We ran optB86b-vdW on r2SCAN geometries on Au solute in W (wolfram) (Pm-3n) (remark: the same calculation in r2SCAN missed its lab check on differences between solutes) and found that its equilibrium activation energy of diffusion by vacancies, from its most stable site is 6.40 eV.